| Formula | Space group | Case | Functional | Remark | Result | experiment |
|---|---|---|---|---|---|---|
| Si₃Ge₂Sn | P3m1, trigonal | -2% [11̄00] uniaxial strain | DFT (PBEsol) | - | N(E) within ~0.2 eV of EF 0.100 states/eV per atom | - |
| RuVO4 | Cmmm | - | SCAN | - | N(E) within ~0.2 eV of EF 0.578 states/eV per atom | - |
| CuFeSe2 | R-3m | started as C2/m | PW91 | - | N(E) within ~0.2 eV of EF 0.797 states/eV per atom; mean carrier speed at the Fermi energy 3.444 10⁵ m/s; spin polarisation in the vicinity of the Fermi level -28.31 %; largest local spin magnetic moment μ_spin 2.446 Bohr magnetons | - |
| TaSiC₂ | P6₃mc, hexagonal | - | rSCAN | - | N(E) within ~0.2 eV of EF 0.337 states/eV per atom | - |
| NiAs-type platinum monobismuthide | - | - | r2SCAN meta-GGA | - | N(E) within ~0.2 eV of EF 0.441 states/eV per atom; mean carrier speed at the Fermi energy 9.319 10⁵ m/s | - |
| alpha-SnO | P4/nmm | -1.6% biaxial strain in the (100) plane | DFT-LDA | - | N(E) within ~0.2 eV of EF 0.038 states/eV per atom; strain-induced change in total energy 1.283 meV per atom; average in-plane stress (tensile positive) -0.725 GPa | - |
| IrGe | Pnma, orthorhombic | +1% equibiaxial strain in (001) | r2SCAN meta-GGA | - | N(E) within ~0.2 eV of EF 0.520 states/eV per atom; strain-induced change in total energy 2.658 meV per atom; average in-plane stress (tensile positive) 2.856 GPa | - |
| HfW₄C₅ | R3̄m, rhombohedral | - | r2SCAN meta-GGA | doubtful | N(E) within ~0.2 eV of EF 0.400 states/eV per atom | - |
| BaTi₂Sb₂S | P4/mmm, tetragonal | - | DFT (PBEsol) | - | N(E) within ~0.2 eV of EF 0.920 states/eV per atom; spin polarisation in the vicinity of the Fermi level 25.27 %; largest local spin magnetic moment μ_spin 0.516 Bohr magnetons | - |
| CuPt-ordered In2SbAs | R3m | -1.2% biaxial strain in the (0001) plane | r2SCAN meta-GGA | doubtful | N(E) within ~0.2 eV of EF 0.016 states/eV per atom | - |
| Ru₂Co₂CuAl₃ | P2/m, monoclinic | +3% equibiaxial strain in (001) | WC | - | N(E) within ~0.2 eV of EF 1.030 states/eV per atom | - |
| CoNi4Al5 | P4/mmm | -0.5% uniaxial strain along [100] | DFT (PBEsol) | - | N(E) within ~0.2 eV of EF 0.468 states/eV per atom; strain-induced change in total energy 0.104 meV per atom; σ (uniaxial, tension positive) -0.787 GPa | - |
| Mn₂PCl | R3̄m, rhombohedral | - | r2SCAN meta-GGA | not the ground state | N(E) within ~0.2 eV of EF 0.573 states/eV per atom; mean carrier speed at the Fermi energy 3.230 10⁵ m/s; spin polarisation in the vicinity of the Fermi level 30.63 %; largest local spin magnetic moment μ_spin 3.258 Bohr magnetons | - |
| LaAgCu | P6̄m2, hexagonal | - | revPBE | - | N(E) within ~0.2 eV of EF 0.715 states/eV per atom; mean carrier speed at the Fermi energy 4.789 10⁵ m/s | - |
| NbMoN2 | P-6m2 | at 10 GPa | DFT (PBEsol) | - | N(E) within ~0.2 eV of EF 0.419 states/eV per atom; mean carrier speed at the Fermi energy 5.174 10⁵ m/s | - |
| Au₂In | P6₃/mmc, hexagonal | - | vdW-DF-C09 | - | N(E) within ~0.2 eV of EF 0.255 states/eV per atom | - |
| Ag₃Pt | Pm3̄m, cubic | +2.25% biaxial strain in (001), no Poisson relaxation | DFT (PBE) | - | N(E) within ~0.2 eV of EF 0.283 states/eV per atom; mean carrier speed at the Fermi energy 8.545 10⁵ m/s | - |
| PtMn₃ | Pm3̄m, cubic | - | DFT-LDA | - | N(E) within ~0.2 eV of EF 1.454 states/eV per atom; spin polarisation in the vicinity of the Fermi level 14.60 %; largest local spin magnetic moment μ_spin 0.451 Bohr magnetons | ordered moment 3 μB (cubic, for Mn, 77 K) |
| LiZn3B | P6/mmm | - | DFT (PBEsol) | doubtful | N(E) within ~0.2 eV of EF 0.243 states/eV per atom | - |
| NiAl₇ | P6̄m2, hexagonal | +1.5% equibiaxial strain in (0001) | SCAN | - | N(E) within ~0.2 eV of EF 0.379 states/eV per atom | - |
| HfTiN2 | Pmmn | -0.75% biaxial strain in the (001) plane | DFT (PBE) | - | N(E) within ~0.2 eV of EF 0.365 states/eV per atom; strain-induced change in total energy 2.146 meV per atom; average in-plane stress (tensile positive) -4.296 GPa | - |
| rhodium dioxide (RhO₂) | - | two-dimensional (2D) nanosheet | DFT (PBEsol) | - | N(E) within ~0.2 eV of EF 0.942 states/eV per atom | - |
| rock-salt indium(III) nitride | Fm3̄m, cubic | - | WC | doubtful | N(E) within ~0.2 eV of EF 0.018 states/eV per atom | - |
| La₂Co₃Cu₃ | Pmmm, orthorhombic | -1.2% equibiaxial strain in (001) | RPBE | doubtful | N(E) within ~0.2 eV of EF 0.589 states/eV per atom | - |
| NbTi3Si4 | Pmmm | +2.4% biaxial strain in the (001) plane | revTPSS | - | N(E) within ~0.2 eV of EF 0.608 states/eV per atom | - |
| Ag₃In₃SnSb | Pmm2, orthorhombic | +1.2% [010] uniaxial strain | DFT (PBEsol) | - | N(E) within ~0.2 eV of EF 0.374 states/eV per atom; σ (uniaxial, tension positive) 0.846 GPa | - |
| CoPd₂Ni₃ | Amm2, orthorhombic | -3.6% equibiaxial strain in (001) | DFT-LDA | - | N(E) within ~0.2 eV of EF 1.379 states/eV per atom; spin polarisation in the vicinity of the Fermi level -73.16 %; largest local spin magnetic moment μ_spin 1.837 Bohr magnetons | - |
| body-centered cubic sodium | - | - | AM05 | - | N(E) within ~0.2 eV of EF 0.463 states/eV per atom; mean carrier speed at the Fermi energy 10.55 10⁵ m/s; unscreened plasma energy averaged over polarisation directions 6.018 eV; (ρλ)_avg over directions 14.01 10⁻¹⁶ Ω m² | plasma energy 5.71 eV (bcc, optical) |
| AgLi₅AlSn | R3m, rhombohedral | -2.4% [0001] uniaxial strain | DFT (PBEsol) | - | N(E) within ~0.2 eV of EF 0.323 states/eV per atom; strain-induced change in total energy 3.147 meV per atom; σ (uniaxial, tension positive) -2.405 GPa | - |
| Ti₂Co₂NiSi₄ | P3m1, trigonal | +1.5% equibiaxial strain in (112̄0) | SCAN | - | N(E) within ~0.2 eV of EF 0.471 states/eV per atom | - |
| Cd₂Mn₂PAs | P4mm, tetragonal | - | DFT (PBE) | - | N(E) within ~0.2 eV of EF 0.686 states/eV per atom; largest local spin magnetic moment μ_spin 3.024 Bohr magnetons | - |
| TiZr₂NbSi₄ | Pmmm, orthorhombic | -1.2% equibiaxial strain in (001) | DFT (PBEsol) | - | N(E) within ~0.2 eV of EF 0.482 states/eV per atom; strain-induced change in total energy 2.531 meV per atom; average in-plane stress (tensile positive) -2.041 GPa | - |